First-principles data

gaseous bis(cyclopentadienyl)osmium (OsCp2), Os atom (bonded to 10 C), one molecule in free space; r2SCAN ΔSCF on r2SCAN+rVV10 geometries (remark: its lab check passed, but lacked some of these elements; its calibration, in a metal, may not carry over; less sure for a transition metal in a compound); E_B(Os 4f7/2) (E_vac = 0, calibrated to one experimental line): 55.98 eV